(110)-oriented CaLaCuGa surface [F-43m, cubic], 7.7 Å film
functional: DFT (PBEsol)
surface energy σ: 0.87 J m⁻²

(010)-oriented MgAgCl<sub>3</sub> surface [P2<sub>1</sub>/m, monoclinic], 13.0 Å film
functional: BEEF-vdW
remark: doubtful: it includes the strain energy of another functional's geometry
surface energy σ: 0.22 J m⁻²

(10-10)-oriented K<sub>4</sub>ZnSb<sub>2</sub> surface [R-3m, rhombohedral], 8.6 Å film
functional: r2SCAN meta-GGA
surface energy σ: 0.31 J m⁻²

(010)-oriented TiNiCu<sub>2</sub> surface [P2<sub>1</sub>/m, monoclinic], 3.8 Å film
functional: r2SCAN+rVV10
surface energy σ: 2.16 J m⁻²

(110)-oriented WTi<sub>3</sub>Mo<sub>2</sub>C<sub>6</sub> surface [C2/m, monoclinic], 8.6 Å film
functional: r2SCAN+SOC
remark: doubtful: it includes the strain energy of another functional's geometry
surface energy σ: 2.31 J m⁻²

(010)-oriented In<sub>3</sub>GaPAs<sub>3</sub> surface [Cm, monoclinic], 6.3 Å film
functional: HSE06 hybrid DFT
surface energy σ: 0.61 J m⁻²

(11-20)-oriented Ti<sub>2</sub>Ru<sub>4</sub>PtAl<sub>3</sub> surface [R3m, rhombohedral], 8.5 Å film
functional: DFT (PBEsol)
surface energy σ: 2.61 J m⁻²

(0001)-oriented Ni<sub>2</sub>Sn<sub>3</sub> surface [P6<sub>3</sub>/mmc, hexagonal], 18.5 Å film
functional: DFT-LDA
remark: doubtful: it includes the strain energy of another functional's geometry
surface energy σ: 1.04 J m⁻²

(100)-oriented PbSn<sub>2</sub>Te<sub>3</sub> surface [Immm, orthorhombic], 9.0 Å film
functional: HSEsol+SOC
remark: doubtful: it includes the strain energy of another functional's geometry
surface energy σ: 0.27 J m⁻²

Nb8Au [I4/mmm], (110) surface, 20.5 Å film
functional: DFT-LDA
remark: doubtful: it includes the strain energy of another functional's geometry
surface energy σ: 2.95 J m⁻²

(100)-oriented TiRh<sub>5</sub> surface [Cmmm, orthorhombic], 5.7 Å film
functional: r2SCAN meta-GGA
surface energy σ: 2.70 J m⁻²

Hf2Al [I4/mcm], (100) surface, 13.5 Å film
functional: HSE06 hybrid DFT
remark: doubtful: it includes the strain energy of another functional's geometry
surface energy σ: 2.18 J m⁻²

iron monoboride (FeB) [Pnma, orthorhombic], (001) face, 4.0 Å film
functional: WC
remark: doubtful: it includes the strain energy of another functional's geometry
surface energy σ: 3.08 J m⁻²

(10-10)-oriented FeIrGa surface [P-62m, hexagonal], 4.1 Å film
functional: r2SCAN meta-GGA
surface energy σ: 1.97 J m⁻²

BeHgZn3Te5 [Imm2], (100) surface, 6.4 Å film
functional: MACE-MPA-0 (machine-learned potential)
surface energy σ: 0.20 J m⁻²

(101)-oriented SrCa<sub>4</sub>Mg surface [P4/mmm, tetragonal], 11.6 Å film
functional: r2SCAN meta-GGA
surface energy σ: 0.58 J m⁻²